Computed values

beta-silicon nitride, C_N, on the 2c site with 3 Si neighbours at a mean 1.73 Å | DD-RSH-CAM (remark: this method missed its lab check on levels) | luminescence band width at 300 K for capture of an electron by the defect with charge 0: 0.73 eV
tetrakis(dimethylamido)hafnium(IV) on the bare (111) face of iridium, coverage 0.98 per nm², intact | vdW-DF2 | shortest bond length between an Hf atom of the adsorbate and an Ir atom of the surface: 2.99 Å
tetragonal rutile tin dioxide, Mg_Sn | G₀W₀@r2SCAN + r2SCAN relaxation energies (remark: the host's gap may be too narrow; the carriers probably lie mostly on the host's atoms; not converged with the cell's size; not checked against measurements) | trap level Et − Ev (-/2-): 1.14 eV
pyrite-type osmium dioxide, r2SCAN structure | r2SCAN + spin-orbit coupling | Sharvin conductance per unit area through the (001) plane: 0.302 ×10¹⁵ S/m² | Sharvin conductance per unit area through the (110) plane: 0.317 ×10¹⁵ S/m² | Sharvin conductance per unit area through the (111) plane: 0.314 ×10¹⁵ S/m²
wurtzite BeO (P63mc), Co on Be's site | hybrid DFT (HSE06) (remark: this method missed its lab check on levels) | emission FWHM at 300 K for hole capture in charge state -1: 0.81 eV
nitrided SiO2 film on the polar 4H-SiC surfaces, Si atom (bonded to 2 O at 1.60 to 1.63 Å, 1 N at 1.74 Å and 1 Si at 2.43 Å; 1.5 Å from the defect's centre; 1.8 Å into the amorphous SiO2 from the interface at the Si face (0001) of 4H-SiC) at an O vacancy (charge 0; 2.0 Å into the amorphous SiO2 from the interface at the Si face (0001) of 4H-SiC) in a stack | HSE06 ΔSCF (remark: atoms' shifts narrowly missed their lab check; one small model of the interface; the frozen core made Si's shifts 12% too large in test molecules; includes this model's interface dipole) | Si 2p binding energy shift with respect to the average in the interior of defect-free 4H-SiC: 1.22 eV
gas-phase dissociation Mo(NtBu)2(OH)⁺ → Mo(NtBu)(OH)⁺ + NtBu | ωB97M-V//ωB97X-D3(BJ) (remark: not checked against measurements) | ΔE of dissociation at 0 K: 4.23 eV
the reaction CH2CO* → CH2* + CO* on Pt(111) | optB88-vdW//rev-vdW-DF2 (remark: the same calculation in rev-vdW-DF2 missed its lab check) | ETS − EIS, with the adsorbed reactant as initial state: 0.99 eV | apparent activation barrier, referenced to the gas-phase reactant: -0.84 eV
m-Hf0.5Zr0.5O2 (010) slab in vacuum (P21/c, 6 cation layers), Hf and Zr in alternate planes, with 4 H2O taken up on each face per 27 Å² cell | r2SCAN+rVV10 (remark: not checked against measurements; some molecules are loosely bound and turn easily; sensitive to the arrangement of H) | absolute difference in E_vac between the top and bottom surfaces: 1.18 eV | IE shift vs. bare film (from bulk Ev, avg. of both faces): -1.94 eV
C6H7O7(1−) (solvent: water), singlet, protonated at alcohol O and carboxyl O ×2; ligand, in any protonation state: citrate | ωB97M-V/SMD//B3LYP-D4 with no outer waters | most negative donor atom charge (IAO): -0.74 e | IAO charge on the most positive H: 0.428 e
Cu(111) (clean) vs. a-HfO2 (6.7 OH nm⁻²), initial uptake of (cyclopentadienyl)tris(dimethylamido)hafnium after the inhibitor pyrrole (100 Pa; a full layer wherever it stays), precursor at 10 Pa | transition-state theory on optB88-vdW//r2SCAN+rVV10 (no better than guessing on published processes) (remark: r2SCAN+rVV10 missed its lab check on sticking probabilities; first steps on ideal surfaces, not a film's selectivity; one patch of a glass that a learned potential made; this approach missed its lab check on selectivity; uptake on Cu(111) is rough; uptake on HfO2 is rough) | log10 of the Cu(111)/HfO2 uptake rate ratio at 150 °C: -0.1
gas-phase ion-pair formation e⁻ + SeH(NMe2) → SeH⁻ + NMe2⁺ + e⁻ | CCSD(T)//ωB97X-D3(BJ) (remark: not checked against measurements; a ground state's spin is unsure; the ion is taken intact, though it has a lower isomer) | 0 K thermochemical limit for the reaction: 8.87 eV
fifth transition state in the aqueous cleavage of the Si-N bond of Si(NH2)2F-NHSiH3 (a cluster model of silicon nitride) by HF2⁻, 3 further explicit waters, etchant at 1 mol/L, associative path; at this point: Si-N breaks | ωB97M-V/SMD//B3LYP-D4 | WBI(Si–N_leaving): 0.18 | net atomic charge of the silicon centre from intrinsic atomic orbitals: 1.88 e | intrinsic atomic orbital (IAO) charge of the departing nitrogen: -0.97 e
amorphous SiO2 surface with 4.1 F atoms per nm², MoCl5 adsorbed, 1.45 nm² cell | transition-state theory on optB88-vdW//r2SCAN+rVV10 (remark: not checked against measurements; one patch of a glass that a learned potential made; the slab has a lower form) | Ea(molecular desorption, 250 °C) in the Arrhenius rate law: 0.72 eV | log10 of the rate coefficient for molecular desorption in s⁻¹ at 150 °C: 8.6 | log10 of the rate coefficient for molecular desorption in s⁻¹ at 250 °C: 10.3 | log10 of the rate coefficient for molecular desorption in s⁻¹ at 350 °C: 11.4 | log10 of the rate coefficient for molecular desorption in s⁻¹ at 450 °C: 12.1
Cu (Fm-3m), P-S pair (P on Cu's site and S on Cu's site), 108-site supercell, 4.44 Å apart, on lattice sites 4.37 Å apart, sharing 2 host neighbours | DFT (r2SCAN) | excess relaxation volume of the pair over the two separated defects combined: 0.0 Å^3 | largest displacement among the host lattice atoms: 0.05 Å | P Bader charge: -0.56 e | shortest P-Cu interatomic distance: 2.51 Å | displacement of P from the ideal lattice site: 0.02 Å | S Bader charge: -0.75 e
aqueous oxidation of the Si-Si bond of SiH(SiH3)2-SiH3 (a cluster model of silicon) by H2O2 with F⁻, 3 further explicit waters, etchant at 1 mol/L, its parts already together, multistep oxidation | LC-ωPBE-D3(BJ)/SMD//B3LYP-D4 (remark: this method missed its lab check) | relative Gibbs energy of the pre-reactive complex (25 °C, separated reactants as zero): 21.6 kJ/mol | G(intermediate) − G(separated reactants) with the bond still intact at 25 °C: 79.8 kJ/mol | ΔG(TS2) vs. separated reactants (Si–O formation, Si–Si and O–O scission, H transfer, 25 °C): 134.9 kJ/mol | Gibbs free energy of the product complex relative to the separated reactants at 25 °C: -446.7 kJ/mol